Computed values

DFT-r2SCAN run on LaPd₄Te₂ (P4₂/mnm) finished: L* = 74, CIELAB red-green coordinate a* = 1, b* value = 5, chroma C* = 5
DFT-r2SCAN run on Nb₁₂Sn₃Te (Pmmm) finished: L* = 80, CIELAB red-green coordinate a* = 0.00, b* value = 1, chroma C* = 1
DFT-r2SCAN run on Zr3NiGa3 (C2/m) finished: L* = 73, CIELAB red-green coordinate a* = 2, b* value = 3, chroma C* = 4
DFT-r2SCAN run on Pd5AgGa (P4/mmm) finished: L* = 81, CIELAB red-green coordinate a* = 0.00, b* value = 4, chroma C* = 4
DFT-r2SCAN run on SrCaAl2Si2 (P-3m1) finished: L* = 67, CIELAB red-green coordinate a* = -6, b* value = -8, chroma C* = 10
DFT-r2SCAN run on BaIn₃Ga (Cmcm) finished: L* = 82, CIELAB red-green coordinate a* = -2, b* value = -5, chroma C* = 5
r2SCAN+rVV10 run on EuCd2As2 (P-3m1) finished: L* = 67, CIELAB red-green coordinate a* = -1, b* value = -7, chroma C* = 7
DFT-r2SCAN run on Sc₄Pd₂AuZn (R3̄m) finished: L* = 68, CIELAB red-green coordinate a* = 12, b* value = 17, chroma C* = 20
DFT-r2SCAN run on face-centered cubic praseodymium finished: L* = 83, CIELAB red-green coordinate a* = 1, b* value = 1, chroma C* = 2
DFT-r2SCAN run on Ir3Ga2B (Pmm2) finished: L* = 73, CIELAB red-green coordinate a* = 0.00, b* value = 1, chroma C* = 1
DFT-r2SCAN run on NiPd₄Cu (P4/mmm) finished: L* = 86, CIELAB red-green coordinate a* = 0.00, b* value = 6, chroma C* = 6
DFT-r2SCAN run on EuMn4Al8 (I4/mmm) finished: L* = 75, CIELAB red-green coordinate a* = 3, b* value = -1, chroma C* = 3
DFT-r2SCAN run on RhPd₂ (Immm) finished: L* = 88, CIELAB red-green coordinate a* = 1, b* value = 2, chroma C* = 2
DFT-r2SCAN run on Nb₆Pd₅Au (Immm) finished: L* = 83, CIELAB red-green coordinate a* = 1, b* value = 13, chroma C* = 13
DFT-r2SCAN run on NbNiIrAl (I4̄m2) finished: L* = 79, CIELAB red-green coordinate a* = 1, b* value = 4, chroma C* = 5
DFT-r2SCAN run on Ni₃AuGe₆ (R3̄m) finished: L* = 82, CIELAB red-green coordinate a* = -2, b* value = 1, chroma C* = 2
DFT-r2SCAN run on BaPdZn₃ (Pm3̄m) finished: L* = 77, CIELAB red-green coordinate a* = -7, b* value = -4, chroma C* = 8
DFT-r2SCAN run on Ag₃Ga₂ (Pnma) finished: L* = 91, CIELAB red-green coordinate a* = 2, b* value = 1, chroma C* = 2
DFT-r2SCAN run on Ta₂NiP (Amm2) finished: L* = 78, CIELAB red-green coordinate a* = -1, b* value = 5, chroma C* = 5
DFT-r2SCAN run on La₇Bi (Fm3̄m) finished: L* = 87, CIELAB red-green coordinate a* = -4, b* value = 7, chroma C* = 8
DFT-r2SCAN run on Sr₂Au₄ZnGa₃ (P4̄m2) finished: L* = 87, CIELAB red-green coordinate a* = -1, b* value = 1, chroma C* = 1
r2SCAN+rVV10 run on Sr₂BiS₄ (Pbam) finished: L* = 46, CIELAB red-green coordinate a* = -4, b* value = -10, chroma C* = 11
DFT-r2SCAN run on Y₈Pd₂₄Al (Pm3̄m) finished: L* = 80, CIELAB red-green coordinate a* = -3, b* value = 3, chroma C* = 4
DFT-r2SCAN run on HfTiRuRh (F-43m) finished: L* = 72, CIELAB red-green coordinate a* = 1, b* value = -2, chroma C* = 3